DFT results

Q: What does PBE give for the (110) tetragonal ordered Hf0.5Ti0.5O2 surface (I4_1md) (7.1 Å film)?
A: The electron affinity χ is 5.04 eV.

Q: What does PBEsol give for the (11-20) trigonal CTaV surface (P3m1) (6.1 Å film) (remark: doubtful: it includes the strain energy of another functional's geometry)?
A: The surface energy γ is 3.74 J/m^2.

Task: estimate the r2SCAN result for Pb at the Al position (site 3 of 5) in rhombohedral ordered AlP0.4As0.6 (R3m) (1 in 15).
Answer: substitutional energy 2.52 eV

Q: What does PBE+D3(BJ) give for a sheet of InGaSSe (R3m) (3 layers)?
A: The average nearest-neighbour interatomic distance is 2.508 Å, the vertical distance between the top and bottom atoms is 21.03 Å and the average interlayer distance d is 8.006 Å.

Q: What does PBE+D3(BJ) give for the neutral Se vacancy (site 2 of 3) in trigonal ordered InSe0.75S0.25 (P3m1) (32-atom cell)?
A: The average nearest-neighbor outward relaxation at the defect site is -0.271 Å and the maximum atomic displacement in the host lattice is 0.276 Å.

Task: estimate the PBEsol result for a slab model of the (11-20) surface of BBeZr (about 8 Å thick (on the ordered crystal's own axes), with Ga for the outermost Be).
Answer: density of states within about 0.2 eV of the Fermi energy 0.498 states/eV per atom

Q: What does PBEsol give for the neutral Bi vacancy in rhombohedral BiSeTeTl (R3m) (28-atom cell)?
A: The calculated largest energy gap near the Fermi level is 0.488 eV and the calculated occupied-unoccupied gap is 0.000 eV.

Task: estimate the r2SCAN result for cubic BaCl2 (Fm-3m).
Answer: formation energy per atom -2.94 eV per atom
Measurements on BaCl2 (Pnma) find a formation enthalpy of -862.7 kJ/mol (298 K).

Task: estimate the r2SCAN result for the (0001) hcp Fe surface (P6_3/mmc) (9.5 Å film) (remark: doubtful).
Answer: WF 5.26 eV
As measured, Fe (Im-3m) has a work function of 4.67 eV.

Task: estimate the MACE-MPA-0 (machine-learned potential) result for orthorhombic Cd3SeTe2 (Imm2).
Answer: formation energy per atom -0.53 eV per atom

Q: What does optB88-vdW give for In4PbTe3 (I4/mcm)?
A: The formation energy per atom is -0.29 eV per atom.

Task: estimate the r2SCAN result for the (11-20) rhombohedral BGaP2 surface (R3m) (3.5 Å film).
Answer: electron affinity χ 4.05 eV

Task: estimate the PBE result for the (11-20) trigonal ordered In0.25Al0.75N surface (P3m1) (8.0 Å film).
Answer: electron affinity χ 3.89 eV

Task: estimate the LDA result for the neutral P vacancy in rhombohedral GaP (R-3m) (28-atom cell) (remark: doubtful).
Answer: net magnetic moment of the simulation cell (spin only) 0.000 Bohr magnetons and largest on-site spin moment 0.000 Bohr magnetons

Q: What does PBEsol+D3(BJ) give for monoclinic ordered NaAl0.5Ga0.5Si2O6 (C2)?
A: The electron effective mass is 0.44 m_0.

Q: What does WC give for the (100) rutile-type O2W surface (7.5 Å film)?
A: The surface energy γ is 1.94 J/m^2.